Calculated properties

LAK on r²SCAN geometries predicts that an O atom (bonded to 2 In and 2 Zn; to 3 In and 1 Zn without the defect; 1.59 Å from the defect) at an O vacancy with one H 3.7 Å away (charge +1; as H on metal; the missing O was bonded to 3 In and 1 Zn; the metals nearest to the vacant site are Zn at 1.6 Å, In at 2.1 Å, In at 2.6 Å, Zn at 3.0 Å and In at 3.0 Å) in amorphous In-Ga-Zn-O (In:Ga:Zn = 5:1:3) (remark: such values missed their lab check; a learned potential made the glass) has a ¹⁷O quadrupolar coupling constant C_Q of 3.78 MHz. r2SCAN predicts that an O atom (bonded to 1 Ga and 2 Zn; 3.28 Å from the defect) at interstitial H (charge +1; as a hydroxyl; nearest metals In at 2.5 Å, Zn at 2.5 Å, Zn at 2.5 Å, Ga at 2.8 Å and Zn at 3.1 Å) in amorphous InGaZnO4 (remark: such values missed their lab check; a learned potential made the glass; the sign means little, as η is near 1) has a ¹⁷O quadrupolar coupling constant C_Q of 3.07 MHz and an EFG asymmetry parameter η of 0.94. LAK on r²SCAN geometries gives an O atom (bonded to 2 In and 1 Zn at 1.89 to 2.12 Å) in amorphous In-Ga-Zn oxide (In:Ga:Zn = 1:4:1) (defect-free, quenched sample 5) (remark: such values missed their lab check; a learned potential made the glass) a ¹⁷O quadrupolar coupling constant C_Q of 4.46 MHz. r²SCAN with semicore states gives an O atom (bonded to 1 In and 2 Ga at 1.85 to 2.08 Å) in amorphous In-Ga-Zn-O (In:Ga:Zn = 1:2:1) (no defects, quench #5) (remark: such values missed their lab check; a learned potential made the glass) a ¹⁷O quadrupolar coupling constant C_Q of 6.38 MHz. r²SCAN with semicore states gives an O atom (bonded to 3 In at 2.05 to 2.07 Å) in am-In2O3 (no defects, quench #5) (remark: such values missed their lab check; a learned potential made the glass) a ¹⁷O quadrupolar coupling constant C_Q of 6.38 MHz. LAK on r²SCAN geometries predicts that an O atom (bonded to 2 In and 2 Zn at 1.95 to 2.16 Å) in amorphous In-Ga-Zn oxide (In:Ga:Zn = 5:1:6) (defect-free, quenched sample 6) (remark: such values missed their lab check; a learned potential made the glass) has a ¹⁷O quadrupolar coupling constant C_Q of 1.72 MHz. LAK on r²SCAN geometries predicts that an O atom (bonded to 1 Ga and 3 Zn; 3.22 Å from the defect) at an O vacancy (charge +2; the missing O was bonded to 1 Ga and 3 Zn; nearest metals Zn at 1.7 Å, Ga at 2.3 Å, Ga at 2.6 Å, Zn at 2.8 Å and Zn at 2.8 Å) in amorphous In-Ga-Zn-O (In:Ga:Zn = 1:3:6) (remark: such values missed their lab check; a learned potential made the glass; includes a lasting rearrangement of the glass; the sign means little, as η is near 1) has a ¹⁷O quadrupolar coupling constant C_Q of 3.49 MHz. r²SCAN with semicore states gives an O atom (bonded to 1 Ga and 2 Zn at 1.85 to 2.05 Å) in amorphous Ga-Zn mixed oxide with a molar Ga-to-Zn ratio of 1:5 (no defects, quench #4) (remark: such values missed their lab check; a learned potential made the glass) a ¹⁷O quadrupolar coupling constant C_Q of 4.12 MHz. LAK on r²SCAN geometries predicts that an O atom (bonded to 2 Ga and 1 Zn; 3.01 Å from the defect) at an O vacancy (charge +2; the missing O was bonded to 2 Ga and 1 Zn; nearest metals Zn at 1.9 Å, Ga at 2.5 Å, Ga at 2.8 Å, Ga at 2.8 Å and Ga at 3.2 Å) in amorphous Ga-Zn mixed oxide with a molar Ga-to-Zn ratio of 2:1 (remark: such values missed their lab check; a learned potential made the glass) has a ¹⁷O quadrupolar coupling constant C_Q of 5.34 MHz. r2SCAN gives an O atom (bonded to 3 Ga; 3.49 Å from the defect) at interstitial H (charge -1; as H on metal; nearest metals Ga at 1.6 Å, Ga at 2.3 Å, Ga at 3.0 Å, Ga at 3.1 Å and Ga at 3.2 Å) in am-Ga2O3 (remark: such values missed their lab check; a learned potential made the glass; usually not the lowest form at this charge) a ¹⁷O quadrupolar coupling constant C_Q of 2.30 MHz and an EFG asymmetry parameter η of 0.32. HSE06 on r²SCAN geometries gives an O atom (bonded to 3 In and 1 Zn; 2.80 Å from the defect) at an O vacancy with one H 3.7 Å away (charge -1; as H on metal; the missing O was bonded to 1 In and 2 Zn; the metals nearest to the vacant site are Zn at 1.7 Å, In at 1.8 Å, Zn at 1.8 Å, Zn at 3.0 Å and In at 3.4 Å) in amorphous In-Zn mixed oxide with a molar In-to-Zn ratio of 2:1 (remark: such values missed their lab check; a learned potential made the glass; it may ionize in a larger cell; metals trap two of the electrons, and in HSE06 such forms are almost never as stable as charge +1) a ¹⁷O quadrupolar coupling constant C_Q of -2.50 MHz. r2SCAN gives an O atom (bonded to 2 Ga and 1 Zn; 1.53 Å from the defect) at interstitial H (charge +1; as a hydroxyl; nearest metals Zn at 2.3 Å, Ga at 2.3 Å, Zn at 2.4 Å, Ga at 2.6 Å and Ga at 2.6 Å) in amorphous Ga-Zn mixed oxide with a molar Ga-to-Zn ratio of 1:1 (remark: such values missed their lab check; a learned potential made the glass) a ¹⁷O quadrupolar coupling constant C_Q of 3.54 MHz and an EFG asymmetry parameter η of 0.55. r2SCAN gives an O atom (bonded to 2 In and 1 Ga; 2.71 Å from the defect) at an O vacancy holding one H (charge +1; as H on metal; the missing O was bonded to 1 In, 2 Ga and 1 Zn; nearest metals Ga at 1.8 Å, Zn at 2.2 Å, In at 2.4 Å, Ga at 3.1 Å and Zn at 3.5 Å) in amorphous In-Ga-Zn oxide (In:Ga:Zn = 2:3:1) (remark: such values missed their lab check; a learned potential made the glass; includes a lasting rearrangement of the glass) a ¹⁷O quadrupolar coupling constant C_Q of 4.95 MHz and an EFG asymmetry parameter η of 0.40. HSE06 on r²SCAN geometries gives an O atom (bonded to 1 In and 2 Ga; 2.90 Å from the defect) at an O vacancy holding two H (charge +2; as one H on metal and a hydroxyl; the missing O was bonded to 1 In and 2 Ga; nearest metals Ga at 1.8 Å, Ga at 1.9 Å, In at 2.5 Å, Ga at 3.2 Å and Ga at 3.6 Å) in amorphous In-Ga oxide (In:Ga = 1:5) (remark: such values missed their lab check; a learned potential made the glass) a ¹⁷O quadrupolar coupling constant C_Q of 5.61 MHz. LAK on r²SCAN geometries gives an O atom (bonded to 1 In and 1 Ga at 1.81 to 2.07 Å) in amorphous In-Ga oxide (In:Ga = 1:2) (defect-free, quenched sample 4) (remark: such values missed their lab check; a learned potential made the glass) a ¹⁷O quadrupolar coupling constant C_Q of -5.56 MHz. LAK on r²SCAN geometries predicts that an O atom (bonded to 4 Zn at 1.91 to 2.09 Å) in amorphous In-Zn mixed oxide with a molar In-to-Zn ratio of 1:5 (no defects, quench #3) (remark: such values missed their lab check; a learned potential made the glass) has a ¹⁷O quadrupolar coupling constant C_Q of 2.56 MHz. HSE06 on r²SCAN geometries gives an O atom (bonded to 1 In and 3 Zn; 3.18 Å from the defect) at an O vacancy (charge +2; the missing O was bonded to 1 In and 3 Zn; nearest metals Zn at 2.5 Å, In at 2.8 Å, Zn at 2.9 Å, Zn at 3.0 Å and Zn at 3.1 Å) in amorphous In-Zn oxide (In:Zn = 1:2) (remark: such values missed their lab check; a learned potential made the glass) a ¹⁷O quadrupolar coupling constant C_Q of 3.02 MHz. LAK on r²SCAN geometries predicts that an O atom (bonded to 1 Ga and 2 Zn; 2.84 Å from the defect) at interstitial H (charge -1; as H on metal; nearest metals Ga at 1.6 Å, Zn at 1.8 Å, Ga at 2.9 Å, Ga at 3.2 Å and In at 3.4 Å) in amorphous In-Ga-Zn oxide (In:Ga:Zn = 3:2:1) (remark: such values missed their lab check; a learned potential made the glass; usually not the lowest form at this charge) has a ¹⁷O quadrupolar coupling constant C_Q of 4.56 MHz. HSE06 on r²SCAN geometries predicts that an O atom (bonded to 3 In and 1 Zn; 3.27 Å from the defect) at an O vacancy (charge 0; the missing O was bonded to 2 In and 2 Zn; nearest metals Zn at 1.4 Å, In at 1.8 Å, Zn at 1.9 Å, In at 2.5 Å and In at 3.5 Å) in amorphous In-Ga-Zn-O (In:Ga:Zn = 2:1:3) (remark: such values missed their lab check; a learned potential made the glass) has a ¹⁷O quadrupolar coupling constant C_Q of 1.26 MHz. LAK on r²SCAN geometries gives an O atom (of a hydroxyl; neighbours In at 2.15 Å (which has 5 O), In at 2.30 Å (7 O), In at 2.56 Å (7 O); H at 0.967 Å; 0.97 Å from the defect) at interstitial H (charge -1; as a hydroxyl; nearest metals In at 2.6 Å, In at 2.6 Å, Ga at 2.8 Å, Ga at 2.9 Å and In at 2.9 Å) in amorphous In-Ga oxide (In:Ga = 2:1) (remark: such values missed their lab check; a learned potential made the glass; it may ionize in a larger cell; metals trap two of the electrons, and in HSE06 such forms are almost never as stable as charge +1; includes a lasting rearrangement of the glass) a ¹⁷O quadrupolar coupling constant C_Q of -6.80 MHz and an EFG asymmetry parameter η of 0.48. LAK on r²SCAN geometries gives an O atom (bonded to 3 Ga; 3.86 Å from the defect) at interstitial H (charge -1; as H on metal; nearest metals Zn at 1.6 Å, Ga at 1.9 Å, Ga at 2.7 Å, Zn at 2.7 Å and Zn at 3.6 Å) in amorphous In-Ga-Zn-O (In:Ga:Zn = 1:3:2) (remark: such values missed their lab check; a learned potential made the glass; usually not the lowest form at this charge) a ¹⁷O quadrupolar coupling constant C_Q of 5.13 MHz. LAK on r²SCAN geometries gives an O atom (neighbours In at 2.04 Å (which has 5 O), In at 2.08 Å (5 O), In at 2.11 Å (5 O); 2.85 Å from the defect) at an O vacancy with one H 3.6 Å away (charge -1; as H on metal; the missing O was bonded to 2 In and 1 Zn; the metals nearest to the vacant site are In at 1.6 Å, In at 2.1 Å, In at 2.2 Å, Zn at 2.6 Å and Zn at 3.1 Å) in amorphous In-Ga-Zn-O (In:Ga:Zn = 3:1:1) (remark: such values missed their lab check; a learned potential made the glass; it may ionize in a larger cell; metals trap two of the electrons, and in HSE06 such forms are almost never as stable as charge +1) a ¹⁷O quadrupolar coupling constant C_Q of 4.50 MHz and an EFG asymmetry parameter η of 0.61. LAK on r²SCAN geometries gives an O atom (neighbours Zn at 1.95 Å (which has 4 O), Zn at 1.97 Å (4 O), Zn at 2.14 Å (4 O), In at 2.19 Å (5 O); 2.58 Å from the defect) at interstitial H (charge -1; as H on metal; nearest metals Zn at 1.7 Å, Zn at 1.8 Å, Zn at 2.4 Å, Zn at 3.0 Å and Zn at 3.3 Å) in amorphous In-Zn mixed oxide with a molar In-to-Zn ratio of 1:3 (remark: such values missed their lab check; a learned potential made the glass; it may ionize in a larger cell; usually not the lowest form at this charge) a ¹⁷O quadrupolar coupling constant C_Q of 2.43 MHz and an EFG asymmetry parameter η of 0.35. r2SCAN predicts that an O atom (bonded to 3 In and 1 Ga; 2.85 Å from the defect) at interstitial H (charge +1; as a hydroxyl; nearest metals Ga at 2.4 Å, In at 2.6 Å, In at 2.6 Å, In at 2.7 Å and In at 2.9 Å) in amorphous In-Ga oxide (In:Ga = 1:1) (remark: such values missed their lab check; a learned potential made the glass) has a ¹⁷O quadrupolar coupling constant C_Q of 2.79 MHz and an EFG asymmetry parameter η of 0.33. r2SCAN gives an O atom (bonded to 4 Zn; 2.97 Å from the defect) at interstitial H (charge -1; as H on metal; nearest metals Zn at 1.6 Å, Zn at 1.7 Å, Ga at 2.7 Å, Zn at 3.0 Å and Ga at 3.5 Å) in amorphous Ga-Zn oxide (Ga:Zn = 1:2) (remark: such values missed their lab check; a learned potential made the glass; usually not the lowest form at this charge; includes a lasting rearrangement of the glass) a ¹⁷O quadrupolar coupling constant C_Q of -1.85 MHz and an EFG asymmetry parameter η of 0.65. LAK on r²SCAN geometries gives an O atom (bonded to 2 In and 2 Zn at 1.95 to 2.18 Å) in amorphous In-Zn mixed oxide with a molar In-to-Zn ratio of 1:1 (no defects, quench #6) (remark: such values missed their lab check; a learned potential made the glass) a ¹⁷O quadrupolar coupling constant C_Q of 2.20 MHz. LAK on r²SCAN geometries predicts that an O atom (bonded to 1 Ga and 2 Zn; 2.96 Å from the defect) at an O vacancy with one H 3.4 Å away (charge -1; as H on metal; the missing O was bonded to 1 Ga and 2 Zn; the metals nearest to the vacant site are Zn at 1.6 Å, Zn at 1.7 Å, Zn at 2.1 Å, Zn at 2.2 Å and Zn at 3.3 Å) in amorphous In-Ga-Zn oxide (In:Ga:Zn = 1:1:4) (remark: such values missed their lab check; a learned potential made the glass; it may ionize in a larger cell; metals trap two of the electrons, and in HSE06 such forms are almost never as stable as charge +1; includes a lasting rearrangement of the glass) has a ¹⁷O quadrupolar coupling constant C_Q of 4.17 MHz. LAK on r²SCAN geometries gives an O atom (bonded to 2 In and 2 Zn at 1.94 to 2.24 Å) in amorphous In-Zn mixed oxide with a molar In-to-Zn ratio of 5:1 (no defects, quench #7) (remark: such values missed their lab check; a learned potential made the glass) a ¹⁷O quadrupolar coupling constant C_Q of -1.72 MHz. HSE06 on r²SCAN geometries predicts that an O atom (bonded to 1 In, 1 Ga and 1 Zn; to 2 In and 1 Ga without the defect; 2.71 Å from the defect) at an O vacancy with one H 2.2 Å away (charge -1; as H on metal; the missing O was bonded to 3 In and 1 Ga; the metals nearest to the vacant site are Ga at 1.6 Å, In at 2.2 Å, In at 2.5 Å, In at 2.5 Å and Ga at 3.4 Å) in amorphous In-Ga-Zn oxide (In:Ga:Zn = 2:1:2) (remark: such values missed their lab check; a learned potential made the glass; it may ionize in a larger cell; metals trap two of the electrons, and in HSE06 such forms are almost never as stable as charge +1) has a ¹⁷O quadrupolar coupling constant C_Q of -4.29 MHz. r2SCAN gives an O atom (bonded to 4 In; 3.55 Å from the defect) at an O vacancy (charge +2; the missing O was bonded to 4 In; nearest metals In at 2.1 Å, In at 2.2 Å, In at 2.4 Å, In at 2.6 Å and In at 3.5 Å) in amorphous In-Ga mixed oxide with a molar In-to-Ga ratio of 3:1 (remark: such values missed their lab check; a learned potential made the glass; the structure isn't a minimum in HSE06) a ¹⁷O quadrupolar coupling constant C_Q of -1.83 MHz and an EFG asymmetry parameter η of 0.84. HSE06 on r²SCAN geometries gives an O atom (bonded to 4 In; 2.82 Å from the defect) at an O vacancy (charge +2; the missing O was bonded to 4 In; nearest metals In at 2.3 Å, In at 2.5 Å, In at 2.5 Å, In at 3.1 Å and In at 3.6 Å) in amorphous In-Ga-Zn-O (In:Ga:Zn = 10:1:1) (remark: such values missed their lab check; a learned potential made the glass) a ¹⁷O quadrupolar coupling constant C_Q of 3.64 MHz. HSE06 on r²SCAN geometries gives an O atom (bonded to 3 Ga; 2.70 Å from the defect) at an O vacancy holding two H (charge +2; as one H on metal and a hydroxyl; the missing O was bonded to 3 Ga; nearest metals Ga at 1.8 Å, Ga at 2.0 Å, Ga at 2.2 Å, Ga at 3.1 Å and Zn at 3.6 Å) in amorphous Ga-Zn mixed oxide with a molar Ga-to-Zn ratio of 5:1 (remark: such values missed their lab check; a learned potential made the glass) a ¹⁷O quadrupolar coupling constant C_Q of 4.98 MHz.